Compound & Case & Method & Remark & Lowest-energy charge state over the entire GaN bandgap [e] \\
\hline
interstitial hydrogen near the interfaces of SiO2 with the two polar faces of GaN & interface 2: amorphous SiO2 on the (000-1) N-terminated face of GaN, site 3.6 Å into the SiO2, bonded to 1 O at q = +1, to 1 Ga at q = -1 & DFT (r2SCAN) & one site in one model; shallow levels aren't counted & 1 \\